First-principles data

* orthorhombic TaNb₂Mn in Immm, orthorhombic: HSE formation enthalpy 0.3 eV per atom
* tetragonal PdCuAsSe in P4/nmm, tetragonal: r²SCAN formation enthalpy -0.1 eV per atom
* tetragonal Sn₄ZnTe₅ in I4, tetragonal: HSE formation enthalpy -0.3 eV per atom
* trigonal Cu₂ZrP₂ in P3̄m1, trigonal: r²SCAN formation enthalpy -0.8 eV per atom
* orthorhombic ordered Sc₀.₂Ga₀.₆In₀.₂N in Imm2, orthorhombic: HSE formation enthalpy -0.3 eV per atom
* cubic TaCuCo₄ in F4̄3m, cubic: GGA-PBEsol formation enthalpy -0.1 eV per atom
* orthorhombic RbC₂N₂I₃ in Pmmn, orthorhombic: GGA-PBEsol formation enthalpy -0.1 eV per atom
* Al3PSb2 in P3m1: r²SCAN+D3(BJ)-ATM formation enthalpy -0.3 eV per atom
* trigonal La₂C in P3̄m1, trigonal: r²SCAN+D3(BJ)-ATM formation enthalpy -0.3 eV per atom
* monoclinic Au₂SiSe₃ in Cc, monoclinic: AM05 formation enthalpy -0.1 eV per atom
* monoclinic K₃Co₂BiO₆ in C2/m, monoclinic: TM (remark: not the ground state; doubtful: it includes the strain energy of another functional's geometry) formation enthalpy -1.2 eV per atom
* tetragonal FeNi₃Al₄ in P4/mmm, tetragonal: SOGGA formation enthalpy -0.6 eV per atom
* La2Se3 in Fddd: SOGGA11 formation enthalpy -2.0 eV per atom; vs expt.: La2Se3 (cubic, I-43d): formation enthalpy -933 kJ/mol, or -1.934 eV/atom (298 K)
* Tl3InP2Sb2 in C2: GGA-PBEsol formation enthalpy 0.1 eV per atom
* monoclinic KInSiGeO₆ in C2, monoclinic: MACE-MPA-0 (machine-learned potential) formation enthalpy -2.2 eV per atom
* tetragonal Na₂HgSe₂ in I4/mmm, tetragonal: N12 formation enthalpy -0.6 eV per atom
* triclinic Sr₃Hf₃Sb₂P₄ in P1̄, triclinic: r²SCAN+SOC (remark: doubtful: it includes the strain energy of another functional's geometry) formation enthalpy -1.2 eV per atom
* ZrPt2SSe5 in P3m1: r²SCAN+D3(BJ) formation enthalpy -0.8 eV per atom
* rhombohedral Al₇NP₃As₃ in R3m, rhombohedral: GGA-PBEsol formation enthalpy -0.5 eV per atom
* monoclinic TaHf₂Mo₃Al₂ in C2, monoclinic: r²SCAN formation enthalpy -0.2 eV per atom
* trigonal PbRu₂O₆ in P3̄1m, trigonal: GAM formation enthalpy -0.7 eV per atom
* tetragonal CsBaAs in P4/nmm, tetragonal: r²SCAN formation enthalpy -1.0 eV per atom
* tetragonal HfPd₆Cd in P4/mmm, tetragonal: r²SCAN+SOC formation enthalpy -0.6 eV per atom
* MoTiAl2 in P4/mmm: SevenNet-l3i5 (machine-learned potential) formation enthalpy -0.3 eV per atom
* cubic Ti₃InB in Pm3̄m, cubic: GGA-PBEsol formation enthalpy -0.4 eV per atom
* orthorhombic Ir₅Si in Cmmm, orthorhombic: PET-OMat-S (machine-learned potential) formation enthalpy -0.1 eV per atom
* CaLaAuNi in Amm2: GGA-PBEsol formation enthalpy -0.5 eV per atom
* monoclinic Cu₂MgSnS₂Se₂ in C2, monoclinic: LDA formation enthalpy -0.6 eV per atom
* Be4Se3O in P-43m: RPA@r²SCAN formation enthalpy -1.3 eV per atom
* InAlB2Sb4 in Pmm2: HSE (remark: doubtful: it includes the strain energy of another functional's geometry) formation enthalpy 0.3 eV per atom
* rhombohedral CsRbSn₂O₃ in R3̄m, rhombohedral: r²SCAN+rVV10 formation enthalpy -1.6 eV per atom
* MgCd2O3 in Immm: MACE-MPA-0 (machine-learned potential) formation enthalpy -1.7 eV per atom